First-principles data

Q: What does HSE06 give for V_O near the Al2O3/GaSb(001) interface (Ga-terminated GaSb) (0.2 Å into the amorphous Al2O3 from interface 1, the upper cation-terminated (001) face of GaSb against Al2O3, total charge +1, reaction: H in the O vacancy → the vacancy + H on a nearby anion) (remark: one path at one site in one model; the products have a lower arrangement; not checked against measurements)?
A: The reverse activation energy is 0.74 eV and the reaction energy ΔEr (EFS − EIS) is 1.11 eV.

Q: What does HISS give for a normal As-As bond close to the interface between Al2O3 and the As-terminated GaAs(001) surface (1.0 Å into the GaAs from interface 1, the upper As-terminated (001) face of GaAs against Al2O3, total charge 0, reaction: As-As + NH3 → As-NH2 + H-As) (remark: one path at one site in one model; the products have a lower arrangement; not checked against measurements)?
A: The reverse activation energy is 0.11 eV and the reaction energy ΔEr (EFS − EIS) is 2.22 eV.

Task: estimate the r2SCAN result for a dangling bond of Si3≡Si• type near the Si(001)/SiO2 interface (model 3) (0.8 Å into the Si from interface 2, total charge 0, reaction: Si• + NH3 → Si-NH2 + H) (remark: one path at one site in one model; the bonds that change differ from those named; the released atom ends up bonded, not free; the products have a lower arrangement; not checked against measurements).
Answer: reverse activation energy 0.75 eV

Task: estimate the HSE06-D3(BJ)//r2SCAN+rVV10 result for the etch step (*N)2(*NH)Si(OH) + HF(g) + NH3(g) → (*N)2SiF(OH)···*NH2 + NH3(g) (HF adding across the Si-N back bond (to *NH), with NH3 as the proton's relay) on β-Si3N4(0001) with OH and NH coverages of 6.0 and 6.0 nm⁻² (A_cell = 1.50 nm²) (remark: r2SCAN+rVV10 missed its lab check on barriers; a higher saddle may lie on the way; a lower path may exist; the saddle covers only a later part of the step; the saddle covers only part of the step; the surface is metastable, as it has a lower form).
Answer: activation barrier in the backward direction from an intermediate 0.87 eV

Task: estimate the r2SCAN+rVV10 result for Ge dangling bond with two Ge and one O back bonds near the Ge(001)/Al2O3 interface (0.3 Å into the Ge from interface 2, the lower (001) face of Ge against Al2O3, total charge 0, reaction: Ge-H + HF → Ge-F + H2) (remark: one path at one site in one model; the products have a lower arrangement; not checked against measurements).
Answer: reverse activation energy 0.62 eV

Task: estimate the HSE06-D3(BJ)//r2SCAN+rVV10 result for the reaction Ge2H6(g) → GeH3* + GeH3* (dissociative adsorption) at the two atoms of one dimer (bare Si and bare Si) on H-terminated Si0.75Ge0.25(001)-(2×1) apart from the reaction site (in-plane supercell area 2.41 nm²) (remark: r2SCAN+rVV10 missed its lab check on barriers; a lower path may exist; a structure isn't fully relaxed; one random arrangement of the alloy; other bonds change too; the product isn't quite the equation's).
Answer: reverse activation energy 1.69 eV

Q: What does r2SCAN+rVV10 give for the etch step (*O)2SiF2 + HF(g) + NH3(g) → (*O)SiF3 + *OH + NH3(g) (HF breaking the Si-O back bond, with NH3 as the proton's relay) on a-SiO2 with 4.1 OH/nm² (initial first coordination shell of one Si: F at 1.58, 1.58 Å and O at 1.59, 1.61 Å, in-plane cell area 1.45 nm²) (remark: this method missed its lab check on barriers; a barrierless path may exist; a higher saddle may lie on the way; one patch of a glass that a learned potential made; one site of one small amorphous model; the product is barely a minimum; the reference surface relaxed to a lower form; the saddle covers only a later part of the step; the saddle covers only part of the step; the surface is metastable, as it has a lower form)?
A: The backward barrier from the adsorbed product state is 0.02 eV.

Q: What does LC-ωPBE give for a Si dangling bond back-bonded to three N atoms near the interface of Si3N4 on the polar faces of Al0.25Ga0.75N (5.1 Å into the amorphous Si3N4 from interface 2, the N face, (000-1), of Al0.25Ga0.75N against Si3N4, total charge 0, reaction: Si• + NH3 → Si-NH2 + H) (remark: one path at one site in one model; the bonds that change differ from those named; an end point may not be fully relaxed; not checked against measurements)?
A: The reverse activation energy is 0.43 eV.

Task: estimate the HSE06-D3(BJ)//r2SCAN+rVV10 result for the etch step Br(g) → Br (on its neighbour Ge), with none of the surface's bonds parted (the first reaction of Br• near the Ge-Ge back bond of (*Ge)GeBr3; once the site has reacted with 2 HBr) on Ge(100)-(2×1):H with one H on each dimer atom (1.28 nm² slab cell) (remark: this method missed its lab check on barriers; a barrierless path may exist; a lower path may exist; another bond may react more easily; its electronic state is in doubt; semilocal DFT tends to lower or remove radicals' barriers; the etchant has already bound at the start; the saddle covers only part of the step; the saddle may be that of another motion).
Answer: reverse activation energy 0.03 eV

Q: What does HSE06-D3(BJ)//r2SCAN+rVV10 give for the etch step *TiF2 + HF(g) → *TiF2-F + H (on 1 F) (HF splitting its H-F bond; once the site has reacted with 2 HF) on bare anatase TiO2(001) (1.28 nm² slab cell) (remark: not checked against measurements; a barrierless path may exist; a higher saddle may lie on the way; a lower path may exist; other bonds change too; the product isn't quite the equation's; the saddle may be that of another motion; the surface is metastable, as it has a lower form)?
A: The reverse activation energy is 1.33 eV.

Q: What does rev-vdW-DF2//r2SCAN+rVV10 give for the etch step *GaF + *NH + HF(g) + HF(g) → *GaF-F + *NH-H + HF(g) (HF splitting its H-F bond over GaF and NH, with a second HF as the proton's relay) on GaN(10-10), with one F on each top Ga and one H on each top N (0.99 nm² cell) (remark: not checked against measurements; a higher saddle may lie on the way; a lower path may exist; the saddle covers only a later part of the step; the saddle covers only part of the step)?
A: The backward barrier from the surface-bound products is 0.26 eV.

Task: estimate the LC-ωPBE result for Si dangling bond with two Si and one O back bonds near the Si(001)/HfO2 interface (0.4 Å into the Si from interface 1, the upper (001) face of Si against HfO2, total charge 0, reaction: Si• + HCl → Si-Cl + H) (remark: one path at one site in one model; the released atom ends up bonded, not free; an end point may not be fully relaxed; the climb out of an intermediate well exceeds this barrier; more than one step, with one saddle converged; the path dips below its end; the products have a lower arrangement; not checked against measurements).
Answer: reverse activation energy 1.11 eV

Task: estimate the rev-vdW-DF2//r2SCAN+rVV10 result for the etch step *Al + *OH + HCl(g) → *Al-Cl + H2O(g) (HCl turning OH into H2O) on hydroxylated α-Al2O3(0001), with 5.1 terminal OH and 5.1 bridging OH per nm² (1.37 nm² cell) (remark: not checked against measurements; a barrierless path may exist; a higher saddle may lie on the way; the saddle covers only a later part of the step; the saddle covers only part of the step).
Answer: backward barrier from the surface-bound products 0.40 eV

Task: estimate the RPBE result for a germanium dangling bond with two O back-bonds and one Ge back-bond near the GeO2/Ge(001) interface (model no. 2) (1.1 Å into the amorphous GeO2 from interface 1, total charge 0, reaction: Ge-H → bare Ge + H on a nearby anion) (remark: one path at one site in one model; the products have a lower arrangement; not checked against measurements).
Answer: reverse activation energy 0.04 eV and reaction energy ΔEr (EFS − EIS) 0.74 eV

Q: What does HISS give for near-interface V_O, SiO2 on the polar faces of GaN (3.0 Å into the amorphous SiO2 from interface 1, the Ga face, (0001), of GaN against SiO2, total charge 0, reaction: among the atoms of Si-Si + a free H atom, a step that breaks Ga-O and forms Si-H) (remark: one path at one site in one model; a more direct path may be much lower; a doubtful saddle; no saddle lies above both ends; not checked against measurements)?
A: The reverse activation energy is 0.70 eV.

Q: What does HSE06-D3(BJ)//r2SCAN+rVV10 give for the etch step *PH2 + *PH → *P + PH3(g) (PH3 forming from PH2 and a neighbouring PH; once the site has reacted with 3 HBr) on clean (110) surface of InP (1.47 nm² slab cell) (remark: not checked against measurements; a higher saddle may lie on the way; the initial surface may have a lower form; the reference surface relaxed to a lower form; the saddle covers only a later part of the step; the saddle covers only part of the step)?
A: The backward barrier from the adsorbed product state is 0.28 eV.

Q: What does RPBE give for an O3≡Si• dangling bond near the SiO2/Si0.5Ge0.5(001) interface, with the Si0.5Ge0.5 pseudomorphically strained to Si (3.6 Å into the amorphous SiO2 from interface 2, total charge 0, reaction: Si-H + H′2 → Si-H′ + HH′) (remark: one path at one site in one model; an end point may not be fully relaxed; the path dips below its end; the same calculation in HSE06 missed its lab check)?
A: The reverse activation energy is 2.51 eV and the reaction energy ΔEr (EFS − EIS) is -0.33 eV.

Task: estimate the r2SCAN+rVV10 result for an O vacancy near the interface of SiO2 on Si0.75Ge0.25(001) strained to Si (5.7 Å into the amorphous SiO2 from interface 1, total charge 0, reaction: Si-Si + HF → Si-F + H-Si) (remark: one path at one site in one model; not checked against measurements).
Answer: reverse activation energy 3.72 eV

Task: estimate the RPBE//r2SCAN+rVV10 result for the etch step *AlF + HCl(g) → *AlF-Cl + H (on 1 N), where Cl is shared with Al (HCl splitting its H-Cl bond) on F-covered AlN(0001), 3 F per 4 top-layer Al (at a site with one Al that starts bonded to F at 1.67, N at 1.91, N at 1.93 and N at 1.93 Å, 1.00 nm² cell) (remark: not checked against measurements; a higher saddle may lie on the way; a lower path may exist; the molecule first splits at other atoms; the polar slab has an unscreened field; the product isn't quite the equation's; the saddle covers only a later part of the step; the saddle covers only part of the step).
Answer: activation barrier in the backward direction from an intermediate 1.01 eV

Task: estimate the r2SCAN result for a Si DB backed by three C atoms near the 4H-SiC(1-100)/SiO2 interface (0.2 Å into the 4H-SiC from interface 1, total charge 0, reaction: Si• + H2O → Si-OH + H) (remark: one path at one site in one model; the products have a lower arrangement; not checked against measurements).
Answer: reverse activation energy 0.64 eV and reaction energy ΔEr (EFS − EIS) 0.43 eV

Q: What does r2SCAN+rVV10 give for the reaction O-H* + SiH2(NEt2)2 → O-SiH2(NEt2)* + HNEt2 (first ligand exchange) on hydroxylated w-ZnO(10-10) (3.0 terminal OH, 3.0 bridging OH and 3.0 H2O per nm²) (in-plane supercell area 1.34 nm²) (remark: this method missed its lab check on barriers; a higher saddle may lie on the way; a lower path may exist; crowded by its periodic images; the by-product is still bonded)?
A: The backward barrier from the adsorbed products is 0.15 eV.

Task: estimate the HSE06-D3(BJ)//r2SCAN+rVV10 result for the ligand transfer Cl* + Al(CH3)3 → CH3* + AlCl(CH3)2, which hands CH3 to a top Hf atom (originally bonded to 4 O and 3 Cl) on chlorinated monoclinic HfO2(-111), with 9.2 Cl per nm² (1.31 nm² cell) (remark: r2SCAN+rVV10 missed its lab check on barriers; a far lower form of the product probably exists; a lower path may exist; includes the strain of a crowded layer).
Answer: backward barrier from the adsorbed product state 0.82 eV

Q: What does HSE06-D3(BJ)//r2SCAN+rVV10 give for the etch step *InBr + Br2(g) → *InBr-Br + Br (on 1 As), where Br is shared with In (Br2 splitting its Br-Br bond; once the site has reacted with 1 Br2) on clean (110) surface of InAs (1.57 nm² slab cell) (remark: not checked against measurements; a barrierless path may exist; a higher saddle may lie on the way; a lower path may exist; other bonds change too; the product isn't quite the equation's; the saddle covers only a later part of the step; the saddle covers only part of the step)?
A: The reverse activation energy is 0.03 eV.

Q: What does HSE06 give for V_O near the a-ZrO2/a-Al2O3 interface (5.4 Å into the amorphous ZrO2 from interface 1, total charge 0, reaction: the O vacancy + H2 → 2 H on its cations) (remark: one path at one site in one model; the H2 is bound to the site; a doubtful saddle; no saddle lies above both ends; more than one step, with one saddle converged; not checked against measurements)?
A: The reverse activation energy is 1.63 eV.

Q: What does RPBE give for a regular Hf-O bond near the interface of HfO2/nitrided SiO2 on Si(001) (1.1 Å into the amorphous SiO2 from interface 2, the first interface of SiO2 with HfO2, total charge 0, reaction: Hf-O + HF → Hf-F + H-O) (remark: one path at one site in one model; may include a change elsewhere in the stack; the end is hardly a minimum; no saddle lies above both ends; not checked against measurements)?
A: The reverse activation energy is 0.00 eV.

Task: estimate the r2SCAN+rVV10 result for the etch step *GaCl + Cl2(g) → *GaCl-Cl + Cl (on 1 As), where Cl is shared with Ga (Cl2 splitting its Cl-Cl bond; once the site has reacted with 1 Cl2) on bare GaAs(110) slab (A_cell = 1.35 nm²) (remark: not checked against measurements; a barrierless path may exist; a higher saddle may lie on the way; a lower path may exist; the molecule first splits at other atoms; the saddle covers only a later part of the step; the saddle covers only part of the step).
Answer: reverse activation energy 0.25 eV

Q: What does RPBE//r2SCAN+rVV10 give for the reaction MoCl4* → MoCl3* + Cl* (further dissociation; following MoCl5 → MoCl4* + Cl*; the grafted Mo is bonded to four Ta of the surface) on adsorbate-free Ta(110) (in-plane supercell area 1.23 nm²) (remark: not checked against measurements; a lower path may exist; other bonds change too; the starting surface has a lower form)?
A: The reverse activation energy is 0.49 eV.

Task: estimate the r2SCAN result for a Ga dangling bond back-bonded to three As atoms near the Al2O3/In0.5Ga0.5As(110) interface (0.8 Å into the In0.5Ga0.5As from interface 2, the lower (110) face of In0.5Ga0.5As against Al2O3, total charge 0, reaction: Ga-H → bare Ga + H in a nearby bond) (remark: one path at one site in one model; the bonds that change differ from those named; the products have a lower arrangement; not checked against measurements).
Answer: reverse activation energy 0.37 eV and reaction energy ΔEr (EFS − EIS) 1.06 eV

Task: estimate the RPBE//r2SCAN+rVV10 result for the etch step *OH + *OH → *O + H2O(g) (H2O forming from OH and a neighbouring OH; once the site has reacted with 2 HCl) on pristine (001) facet of monoclinic-phase ZrO2 (A_cell = 1.07 nm²) (remark: not checked against measurements; the initial surface may have a lower form; the product is barely a minimum; the surface is metastable, as it has a lower form).
Answer: backward barrier from the surface-bound products 0.04 eV

Task: estimate the r2SCAN+rVV10 result for the etch step *RuF3 + *F → RuF4(g) (the Ru is an adatom, and takes F from the terrace) on RuAl(110) at a terrace F density of 1.0 per nm² (1.00 nm² slab cell) (remark: not checked against measurements; a higher saddle may lie on the way; its electronic state is in doubt; r2SCAN+rVV10's magnetism here may be an artefact).
Answer: backward barrier from the adsorbed product state 0.16 eV

Task: estimate the HSE06 result for a normal Si-Si bond close to the SiO2/Si0.25Ge0.75(001) interface, with the Si0.25Ge0.75 relaxed (0.7 Å into the Si0.25Ge0.75 from interface 2, total charge 0, reaction: Si-Si + NH3 → Si-NH2 + H-Si) (remark: one path at one site in one model; an end point may not be fully relaxed; more than one step, with one saddle converged; not checked against measurements).
Answer: reverse activation energy 2.13 eV

Q: What does HISS give for an O vacancy near the interface of amorphous La2O3 on amorphous SiO2 (6.1 Å into the amorphous La2O3 from interface 1, total charge +2, reaction: H in the O vacancy + H on a nearby anion → the vacancy + H2) (remark: one path at one site in one model; the end is hardly a minimum; not checked against measurements)?
A: The reverse activation energy is 0.02 eV and the reaction energy ΔEr (EFS − EIS) is 1.33 eV.